Task: estimate the r²SCAN result for As8Fe9Mg3Mn4 (No. 99).
Answer: net magnetic moment 0.31 μB per atom

Q: What does PBE give for As2Ba2Cs4Te (No. 139)?
A: The formation energy is -0.84 eV per atom.

Task: estimate the PBE result for EuIn3Mg (No. 119).
Answer: volume 27.8 Å³ per atom

Task: estimate the r²SCAN result for BaAu6As2 (P4/mmm).
Answer: bulk modulus 77 GPa

Task: estimate the r²SCAN+U result for Co3Mn2Na5O10 (No. 12).
Answer: theoretical least direct gap 1.31 eV

Q: What does r²SCAN give for Al2InNaS4 (No. 124)?
A: The density is 3.10 g/cm³, the energy above competing phases is 29 meV/atom and the cohesive energy is 4.00 eV/atom.

Task: estimate the r²SCAN result for KCuZnTe2 (I-4m2).
Answer: volume 27.3 Å³ per atom

Q: What does PET-MAD give for LaO4P (No. 180)?
A: The rise of pressure for each kelvin at fixed volume and 300 K by a learned potential is 1.02 MPa/K.

Q: What does r²SCAN+rVV10 give for Ba2Mn2OSb2 (No. 194)?
A: The net magnetic moment is 0.00 μB per atom.

Q: What does r²SCAN give for F12Li5Mn3 (No. 2)?
A: The formation energy is -3.01 eV per atom.

Q: What does r²SCAN+rVV10 give for BaPRu (No. 198)?
A: The density is 6.56 g/cm³, the energy above competing phases is 247 meV/atom, the cohesive energy is 4.88 eV/atom and the states at Fermi level is 0.92 per eV per atom.

Q: What does r²SCAN+rVV10 give for cubic AsBaPt?
A: The density is 8.88 g/cm³, the energy above competing phases is -101 meV/atom, the cohesive energy is 4.95 eV/atom and the states at Fermi level is 0.29 per eV per atom.